DFT results

C$_6$H$_4$N$_2$O$_7$U (No. 5) / r2SCAN+rVV10 / U-site V$_{zz}$ 104 ×10²¹ V/m² / (V$_{xx}$ − V$_{yy}$)/V$_{zz}$ at the U site 0.28
NdNi2In (Pmma) / r2SCAN / In-site V$_{zz}$ 5.83 ×10²¹ V/m² / (V$_{xx}$ − V$_{yy}$)/V$_{zz}$ at the In site 0.06 / size of the In NMR quadrupolar coupling C$_Q$ 109 MHz / position of the highest-frequency peak in the indium NQR spectrum 18.1 MHz
ZrInBi (No. 139) / r2SCAN+rVV10 / Zr-site V$_{zz}$ 4.62 ×10²¹ V/m² / (V$_{xx}$ − V$_{yy}$)/V$_{zz}$ at the Zr site 0.91 / size of the Zr NMR quadrupolar coupling C$_Q$ 19.7 MHz / position of the highest-frequency peak in the zirconium NQR spectrum 5.28 MHz / In-site V$_{zz}$ -3.51 ×10²¹ V/m² / (V$_{xx}$ − V$_{yy}$)/V$_{zz}$ at the In site 0.00
Ni$_5$Cu$_2$SiB$_2$ (No. 127) / r2SCAN / Cu-site V$_{zz}$ -1.18 ×10²¹ V/m² / (V$_{xx}$ − V$_{yy}$)/V$_{zz}$ at the Cu site 0.17 / size of the Cu NMR quadrupolar coupling C$_Q$ 6.25 MHz / position of the highest-frequency peak in the copper NQR spectrum 3.14 MHz / Si-site V$_{zz}$ 2.41 ×10²¹ V/m² / (V$_{xx}$ − V$_{yy}$)/V$_{zz}$ at the Si site 0.00